PtBa2F6 (space group Cmce, orthorhombic) by r2SCAN with spin–orbit coupling → spin splitting of the valence band 0.00 meV, α (VB spin splitting) 0.00 eV Å, magnitude of the conduction-band spin splitting 0.00 meV, SOC-induced spin-splitting parameter α (conduction band) 0.00 eV Å
TaCu3Se3S (space group R3m, rhombohedral) by r2SCAN with spin–orbit coupling → spin splitting of the valence band 0.00 meV, α (VB spin splitting) 0.09 eV Å, magnitude of the conduction-band spin splitting 20 meV, SOC-induced spin-splitting parameter α (conduction band) 0.30 eV Å
C7H5AgN4 (space group P2_1/c, monoclinic) by r2SCAN with spin–orbit coupling → spin splitting of the valence band 0.00 meV, α (VB spin splitting) 0.00 eV Å, magnitude of the conduction-band spin splitting 0.00 meV, SOC-induced spin-splitting parameter α (conduction band) 0.00 eV Å
CoInTeO6 (space group P312) by r2SCAN with spin–orbit coupling → spin splitting of the valence band 6 meV, magnitude of the conduction-band spin splitting 0.00 meV
InCl4 (space group C2/m, monoclinic) by r2SCAN with spin–orbit coupling → spin splitting of the valence band 0.00 meV, α (VB spin splitting) 0.00 eV Å, magnitude of the conduction-band spin splitting 0.00 meV, SOC-induced spin-splitting parameter α (conduction band) 0.00 eV Å
PtO2N2 (space group R-3m, rhombohedral) by r2SCAN with spin–orbit coupling → spin splitting of the valence band 0.00 meV, α (VB spin splitting) 0.00 eV Å, magnitude of the conduction-band spin splitting 0.00 meV, SOC-induced spin-splitting parameter α (conduction band) 0.00 eV Å
YLa2Cs3Se6 (space group C2/m, monoclinic) by r2SCAN with spin–orbit coupling → spin splitting of the valence band 0.00 meV, α (VB spin splitting) 0.00 eV Å, magnitude of the conduction-band spin splitting 0.00 meV, SOC-induced spin-splitting parameter α (conduction band) 0.00 eV Å
Ga2MgBr2Cl6 (space group P-3, trigonal) by r2SCAN with spin–orbit coupling → spin splitting of the valence band 0.00 meV, α (VB spin splitting) 0.00 eV Å, magnitude of the conduction-band spin splitting 0.00 meV, SOC-induced spin-splitting parameter α (conduction band) 0.00 eV Å